First-principles data

harmonic transition-state theory on RPBE//rev-vdW-DF2 gives the reaction Ru(EtCp)(dmpd)* + O* → Ru(EtCp)* + CH3C(CH2)CHC(CH2)(CH3)O* on Ru(10-15) (dmpd: 2,4-dimethylpentadienyl) (remark: an adsorbate's ring lies on the surface, and has nearly left its metal; the saddle is only one stage's, and another may be higher; a lower path, on which other bonds change too, may exist; the barrier may be far too high, as the path may not begin at the reactant's lowest pose; DFT didn't follow the whole path) a log10 of the reverse reaction rate per site in s⁻¹ at unit coverages and 300 °C of -21.7.